* ordered Ga₀.₇Al₀.₃(100) surface (space group C2/m, no. 12), 22.2-Å-thick slab: SOGGA work function 4.1 eV
* InGaAlSb₃ (space group Pm, no. 6), neutral In on the Ga site (site 1 of 2), relative to the pure elements, supercell of 48 atoms: PBEsol ΔEf 0.1 eV
* ZrGa2-type TiAl₂, Cd-for-Al substitution (site 1 of 3), substitution level 1/24: PBEsol substitution energy 0.8 eV
* ordered SnSe₀.₂₅Te₀.₇₅ (space group P2/c, no. 13), neutral Te on the Se site, relative to the pure elements, supercell of 32 atoms: PET-OMAD-S (machine-learned potential) ΔEf 0.2 eV